Computed values

| Formula | System | Method | Result |
|---|---|---|---|
| β-Si3N4(10-10) with 4.5 NH2 and 4.5 NH per nm² | recoil ejection of NH2 from the surface, kick along the outward normal to the group NH2 as a whole, which has 1 N-Si bond to the surface and whose N lies 0.52 Å below the highest atom, 1.32 nm² cell at 0 K, one trajectory after a recoil of 5.418 eV | r²SCAN molecular dynamics | magnetic moment summed over the atomic spheres of the NH<sub>2</sub> at 7.01 fs 0.00 μB; magnetic moment summed over the atomic spheres of the NH<sub>2</sub> at 15.56 fs 0.00 μB; magnetic moment summed over the atomic spheres of the NH<sub>2</sub> at 27.56 fs 0.43 μB; magnetic moment summed over the atomic spheres of the NH<sub>2</sub> at 42.56 fs 0.55 μB; magnetic moment summed over the atomic spheres of the NH<sub>2</sub> at 60.56 fs 0.56 μB |
| rearranged form of α-cristobalite SiO2(101) with NH2 | recoil ejection of NH2 from the surface, kick along the outward normal to the group NH2 as a whole, which has 1 N-Si bond to the surface and whose N lies 0.89 Å below the highest atom, 1.63 nm² cell at 0 K, one trajectory after a recoil of 6.516 eV | r²SCAN molecular dynamics | magnetic moment summed over the atomic spheres of the NH<sub>2</sub> at 6.23 fs 0.00 μB; magnetic moment summed over the atomic spheres of the NH<sub>2</sub> at 14.63 fs 0.00 μB; magnetic moment summed over the atomic spheres of the NH<sub>2</sub> at 24.56 fs 0.40 μB; magnetic moment summed over the atomic spheres of the NH<sub>2</sub> at 39.56 fs 0.56 μB; magnetic moment summed over the atomic spheres of the NH<sub>2</sub> at 58.04 fs 0.59 μB |